Computed values

With r²SCAN+rVV10, we obtain for ordered In₀.₅Al₀.₅Sb (space group P4̄m2, #115) a formation energy of -0.21 eV/atom. With r2SCAN, we obtain for ordered Zr₀.₅Ti₀.₅Si (space group Pmn2₁, #31) a formation energy of -0.87 eV/atom.